Relaxed structures from a DFT study of In on Ge's site next to interstitial F in Ge (Fd-3m); at the measured lattice

They can include metastable forms, forms that only their symmetry keeps from distorting, and reference structures, such as a clean host or a free molecule. Many lattices were held, and may come from another functional. Learned potentials proposed many of the starting structures, and made any amorphous part.

A supercell with the defect (1 F, 63 Ge and 1 In atoms), relaxed in r2SCAN:
65
Lattice="-11.3141 0.0001 0 -0.0001 11.3155 0 0 0 -11.3156" pbc="T T T"
Ge -4.939 0.706 -10.61
Ge -2.095 3.51 -10.616
Ge -7.685 3.613 -10.587
Ge -4.968 6.346 -10.61
Ge -10.598 6.366 -10.595
Ge -7.759 9.168 -10.643
Ge -2.216 9.084 -10.465
Ge -10.311 1.092 -10.31
Ge -6.348 2.119 -9.185
Ge -3.542 4.922 -9.22
Ge -9.167 4.974 -9.177
Ge -6.346 7.787 -9.193
Ge -9.23 10.529 -9.227
Ge -3.55 10.616 -9.165
Ge -0.722 7.727 -9.148
Ge -0.692 2.253 -9.031
Ge -7.844 0.707 -7.833
Ge -2.109 0.704 -7.757
Ge -4.936 3.527 -7.765
Ge -2.151 6.329 -7.775
Ge -7.759 6.384 -7.765
Ge -10.633 9.163 -7.751
Ge -4.958 9.21 -7.773
Ge -10.581 3.639 -7.671
Ge -6.356 4.947 -6.358
Ge -3.548 7.769 -6.378
Ge -6.427 10.612 -6.441
Ge -9.199 2.119 -6.347
Ge -3.518 2.13 -6.345
Ge -0.739 4.991 -6.322
Ge -9.181 7.781 -6.342
Ge -0.711 10.599 -6.345
Ge -5.053 0.723 -5.048
Ge -7.753 9.21 -4.964
Ge -2.139 9.175 -4.956
Ge -10.618 0.703 -4.935
Ge -7.776 3.53 -4.945
Ge -2.099 3.543 -4.924
Ge -10.618 6.36 -4.947
Ge -4.944 6.359 -4.942
Ge -3.68 10.599 -3.683
Ge -9.148 10.626 -3.565
Ge -6.347 2.144 -3.533
Ge -0.722 2.105 -3.52
Ge -9.215 4.923 -3.543
Ge -3.513 4.965 -3.522
Ge -6.366 7.773 -3.538
Ge -0.673 7.78 -3.545
Ge -2.326 0.732 -2.323
Ge -10.445 9.118 -2.194
Ge -7.743 0.707 -2.121
Ge -10.607 3.511 -2.094
Ge -4.928 3.551 -2.105
Ge -7.766 6.318 -2.147
Ge -2.1 6.379 -2.103
Ge -4.941 9.171 -2.123
In -1.083 10.224 -1.079
Ge -3.532 2.11 -0.728
Ge -9.037 2.23 -0.711
Ge -6.33 4.973 -0.73
Ge -0.689 4.951 -0.694
Ge -9.142 7.716 -0.721
Ge -3.559 7.742 -0.665
Ge -6.339 10.602 -0.713
F -0.336 0.739 -0.225

A supercell with the defect (1 F, 63 Ge and 1 In atoms), relaxed in HSE06:
65
Lattice="-11.3141 0.0001 0 -0.0001 11.3155 0 0 0 -11.3156" pbc="T T T"
Ge -4.94 0.706 -10.609
Ge -2.101 3.518 -10.613
Ge -7.688 3.613 -10.589
Ge -4.965 6.349 -10.608
Ge -10.603 6.363 -10.599
Ge -7.761 9.172 -10.638
Ge -2.214 9.077 -10.464
Ge -10.309 1.096 -10.31
Ge -6.35 2.121 -9.189
Ge -3.54 4.931 -9.214
Ge -9.174 4.968 -9.183
Ge -6.349 7.786 -9.192
Ge -9.224 10.536 -9.22
Ge -3.551 10.611 -9.168
Ge -0.717 7.725 -9.147
Ge -0.698 2.254 -9.036
Ge -7.836 0.707 -7.828
Ge -2.115 0.703 -7.761
Ge -4.942 3.531 -7.768
Ge -2.145 6.332 -7.767
Ge -7.767 6.381 -7.769
Ge -10.633 9.167 -7.752
Ge -4.956 9.205 -7.77
Ge -10.582 3.633 -7.673
Ge -3.526 2.128 -6.351
Ge -6.359 4.952 -6.362
Ge -3.54 7.775 -6.372
Ge -6.426 10.606 -6.436
Ge -9.194 2.121 -6.35
Ge -0.735 4.987 -6.32
Ge -9.184 7.782 -6.346
Ge -0.71 10.606 -6.349
Ge -5.052 0.719 -5.045
Ge -7.756 9.204 -4.96
Ge -10.614 0.704 -4.939
Ge -7.776 3.533 -4.945
Ge -2.106 3.538 -4.929
Ge -10.614 6.359 -4.948
Ge -4.946 6.362 -4.944
Ge -2.133 9.184 -4.95
Ge -3.673 10.606 -3.675
Ge -9.152 10.622 -3.563
Ge -6.353 2.138 -3.535
Ge -0.718 2.111 -3.528
Ge -9.208 4.93 -3.541
Ge -3.521 4.96 -3.528
Ge -6.364 7.774 -3.534
Ge -0.675 7.774 -3.547
Ge -2.317 0.738 -2.315
Ge -10.448 9.107 -2.196
Ge -7.75 0.706 -2.119
Ge -10.609 3.519 -2.1
Ge -4.933 3.544 -2.107
Ge -7.761 6.32 -2.138
Ge -2.11 6.376 -2.109
Ge -4.941 9.177 -2.12
In -1.086 10.215 -1.083
Ge -3.533 2.114 -0.725
Ge -9.04 2.238 -0.714
Ge -6.325 4.971 -0.726
Ge -0.696 4.953 -0.7
Ge -9.14 7.717 -0.715
Ge -3.56 7.743 -0.668
Ge -6.343 10.606 -0.712
F -0.3 0.71 -0.231

A supercell with the defect (1 F, 63 Ge and 1 In atoms), relaxed in PBEsol:
65
Lattice="-11.3141 0.0001 0 -0.0001 11.3155 0 0 0 -11.3156" pbc="T T T"
Ge -4.939 0.706 -10.61
Ge -2.096 3.516 -10.613
Ge -7.689 3.602 -10.591
Ge -4.968 6.35 -10.61
Ge -10.601 6.363 -10.598
Ge -7.753 9.166 -10.641
Ge -2.204 9.074 -10.456
Ge -10.325 1.095 -10.315
Ge -6.349 2.117 -9.185
Ge -3.544 4.927 -9.221
Ge -9.173 4.962 -9.187
Ge -6.343 7.787 -9.187
Ge -9.25 10.519 -9.246
Ge -3.548 10.611 -9.172
Ge -0.711 7.72 -9.136
Ge -0.696 2.265 -9.022
Ge -7.861 0.702 -7.853
Ge -2.114 0.702 -7.764
Ge -4.938 3.529 -7.765
Ge -2.154 6.328 -7.771
Ge -7.765 6.376 -7.774
Ge -4.95 9.208 -7.769
Ge -10.58 3.646 -7.658
Ge -10.627 9.16 -7.74
Ge -6.437 10.61 -6.453
Ge -9.193 2.119 -6.352
Ge -6.357 4.951 -6.363
Ge -3.538 7.776 -6.37
Ge -3.52 2.126 -6.349
Ge -0.744 4.998 -6.311
Ge -9.174 7.775 -6.34
Ge -0.71 10.605 -6.349
Ge -5.065 0.724 -5.056
Ge -7.744 9.201 -4.963
Ge -10.613 0.705 -4.94
Ge -7.774 3.531 -4.948
Ge -2.102 3.534 -4.923
Ge -10.619 6.369 -4.937
Ge -4.945 6.362 -4.944
Ge -2.129 9.183 -4.948
Ge -3.686 10.601 -3.689
Ge -9.143 10.622 -3.574
Ge -6.348 2.145 -3.532
Ge -0.713 2.107 -3.521
Ge -9.214 4.922 -3.546
Ge -3.518 4.96 -3.529
Ge -6.358 7.773 -3.529
Ge -0.666 7.797 -3.527
Ge -2.324 0.731 -2.327
Ge -10.428 9.13 -2.173
Ge -7.742 0.701 -2.128
Ge -10.605 3.515 -2.095
Ge -4.925 3.545 -2.102
Ge -7.761 6.308 -2.148
Ge -2.104 6.378 -2.112
Ge -4.931 9.173 -2.114
In -1.083 10.222 -1.075
Ge -3.525 2.11 -0.724
Ge -9.04 2.221 -0.72
Ge -6.327 4.967 -0.727
Ge -0.694 4.954 -0.7
Ge -9.128 7.706 -0.714
Ge -3.549 7.741 -0.663
Ge -6.338 10.604 -0.713
F -0.396 0.782 -0.224

A supercell with the defect (1 F, 63 Ge and 1 In atoms), relaxed in RPBE:
65
Lattice="-11.3141 0.0001 0 -0.0001 11.3155 0 0 0 -11.3156" pbc="T T T"
Ge -4.94 0.708 -10.611
Ge -2.095 3.512 -10.613
Ge -7.682 3.606 -10.588
Ge -10.601 6.362 -10.597
Ge -4.967 6.353 -10.61
Ge -7.749 9.161 -10.642
Ge -2.191 9.081 -10.443
Ge -10.323 1.098 -10.314
Ge -9.267 10.503 -9.261
Ge -6.351 2.113 -9.181
Ge -3.55 4.92 -9.225
Ge -9.173 4.961 -9.187
Ge -6.34 7.787 -9.183
Ge -3.549 10.616 -9.17
Ge -0.707 7.713 -9.127
Ge -0.696 2.269 -9.013
Ge -7.877 0.695 -7.87
Ge -2.112 0.702 -7.763
Ge -4.939 3.525 -7.762
Ge -2.162 6.322 -7.773
Ge -7.765 6.376 -7.775
Ge -4.948 9.21 -7.765
Ge -10.578 3.652 -7.65
Ge -10.627 9.156 -7.731
Ge -6.448 10.611 -6.464
Ge -9.191 2.114 -6.356
Ge -6.358 4.95 -6.362
Ge -3.536 7.774 -6.368
Ge -3.517 2.126 -6.345
Ge -0.749 5.002 -6.306
Ge -9.169 7.773 -6.335
Ge -0.711 10.605 -6.346
Ge -5.075 0.726 -5.067
Ge -7.772 3.527 -4.95
Ge -7.738 9.201 -4.96
Ge -10.613 0.706 -4.941
Ge -2.099 3.533 -4.918
Ge -10.619 6.372 -4.935
Ge -4.945 6.361 -4.944
Ge -2.125 9.179 -4.944
Ge -3.702 10.591 -3.704
Ge -9.219 4.915 -3.551
Ge -9.139 10.625 -3.577
Ge -6.343 2.146 -3.531
Ge -0.712 2.103 -3.517
Ge -3.515 4.963 -3.527
Ge -6.355 7.771 -3.525
Ge -0.655 7.804 -3.518
Ge -2.344 0.73 -2.347
Ge -7.764 6.302 -2.156
Ge -10.415 9.139 -2.161
Ge -7.738 0.7 -2.129
Ge -10.605 3.511 -2.091
Ge -4.921 3.547 -2.102
Ge -2.1 6.383 -2.111
Ge -4.927 9.17 -2.109
In -1.09 10.227 -1.082
Ge -3.524 2.107 -0.725
Ge -9.031 2.221 -0.721
Ge -6.325 4.971 -0.731
Ge -0.696 4.952 -0.699
Ge -9.124 7.699 -0.712
Ge -3.538 7.746 -0.654
Ge -6.337 10.603 -0.713
F -0.411 0.827 -0.247
